Simulation summary

Within PBEsol on r2SCAN+rVV10 geometries, a free-standing (001) film of 6 cation layers cut from monoclinic (P21/c) ZrO2 (2×1 cell, bare, doped with 1 Y for Zr and 1 interstitial H per 54 Å² cell, dopants in the outermost cation layer) (remark: the same calculation in r2SCAN+rVV10 missed its lab check) is found to have an Y segregation energy relative to the slab centre (negative if favourable) of -1.301 eV per Y. a free-standing (111) film of 6 cation layers cut from polar orthorhombic (Pca21) Hf0.5Zr0.5O2 (polar axis c, Hf and Zr in alternate planes, 1×2 cell, with 2 × (OH⁻ added on the positive face and H⁺ added on the negative face), doped with 2 Y for Hf and 1 O vacancy per 91 Å² cell, dopants in the outermost cation layer at the polarization's positive face) was studied in r2SCAN+rVV10 (remark: this method missed its lab check; includes a lasting rearrangement of the host), where its Y segregation energy relative to the slab centre (negative if favourable) equals -1.753 eV per Y. Within PBEsol on r2SCAN+rVV10 geometries, an unsupported 6-cation-layer slab model of the rutile (P42/mnm) TiO2 (110) surface (2×1 cell, bare, doped with 1 Y for Ti and 1 interstitial H per 38 Å² cell, dopants in the second cation layer) (remark: the same calculation in r2SCAN+rVV10 missed its lab check) is found to have an Y segregation energy relative to the slab centre (negative if favourable) of -0.166 eV per Y.